Simulation summary

HfTaNi2Al2 in Cmc21 / r²SCAN / ΔHf: -0.51 eV per atom
In0.6875Ga0.3125As/In0.3125Al0.6875As on In0.625Al0.375As(001) / HSE06 with spin–orbit coupling / Ec(second layer) - Ec(first layer): 0.884 eV / Ev(first layer) - Ev(second layer): 0.269 eV / calculated Eg(first layer): 0.464 eV / calculated Eg(second layer): 1.62 eV